crystal & symmetry & case & theory & remark & bond distance r_Al–O (bond stretched most by the load, compressive strain 20%) [Å] & bond distance r_Al–O (bond stretched most by the load, compressive strain 22%) [Å] & bond distance r_Al–O (bond stretched most by the load, compressive strain 24%) [Å] & bond distance r_Al–O (bond stretched most by the load, compressive strain 25%) [Å] & bond distance r_Al–O (bond stretched most by the load, compressive strain 25.5%) [Å] \\
\hline
Al2O3 & R-3c & corundum-type structure, in compression along [10-10], other stresses relaxed & r2SCAN & past the first instability in r2SCAN & 1.928 & 1.944 & 1.967 & 1.986 & 2.040 \\